Calculations on a Si–Si defect pair (Si_{Hf}–Si_{Hf}) in monoclinic hafnium oxide (charge +1, spin 1/2, about C1 symmetry, nucleus: Hf with 7 O at 2.03 to 2.27 Å, 3.39 Å from the atom with the most spin) with PBEsol on HSE06 geometries (remark: the isotropic part lacks core polarization) yield an isotropic ¹⁷⁷Hf hyperfine coupling a of -6.79 MHz and an axial ¹⁷⁷Hf hyperfine coupling b (A∥ = a + 2b) of 0.80 MHz.